DFT results

According to HSE06, N on O's site next to Sr on Hf's site in HfO2 (space group Pca21) (charge 0, spin 1/2, on the O site with 3 Hf at a mean 2.10 Å, about C1 symmetry, nucleus: Hf with 6 O at 1.99 to 2.25 Å and 1 N at 2.16 Å, 2.16 Å from the atom with the most spin) (remark: the electron may be partly the host's own) has a site spin magnetisation (Voronoi-cell integration) of -0.009 electrons, a p-orbital spin population in the atom's PAW sphere of -0.001 electrons and a N$_d$↑ − N$_d$↓ in the atom's PAW sphere of -0.009 electrons.

At the optB88-vdW//rev-vdW-DF2 level, the reaction BH2N(C(CH3)(NCH3))(CH3)* → Me-amd* + BH2* on Co(0001) (Me-amd: N,N'-dimethylacetamidinate) (remark: not checked against measurements; a lower, chelated state may have been missed) shows a reaction energy at infinite separation of the adsorbed species of 0.70 eV.

At the LDA level, anatase TiO2 with 1 In for Ti and 1 Cl for O in 16 formula units (lowest arrangement found, stress-free, space group Pm, the ideal anatase cell's axes a ≤ b) (remark: the same calculation in PBEsol on the r2SCAN+rVV10 structure missed its lab check) shows a high-frequency dielectric constant along a of 6.81, an ε$_∞$ along b of 6.50 and an ε$_∞$ (E ∥ c) of 6.14.

According to HSE06 on r2SCAN geometries, a Zn atom (bonded to 4 O; 2.50 Å from the defect) at interstitial H (charge -1; as a hydroxyl; nearest metals Zn at 2.5 Å, Zn at 2.6 Å, Zn at 2.6 Å, Zn at 2.7 Å and In at 2.7 Å) in amorphous In-Zn oxide (In:Zn = 1:5) (remark: such values missed their lab check; a learned potential made the glass; it may ionize in a larger cell; metals trap two of the electrons, and in HSE06 such forms are almost never as stable as charge +1; includes a lasting rearrangement of the glass) has a ⁶⁷Zn quadrupolar coupling constant C_Q of -5.9 MHz.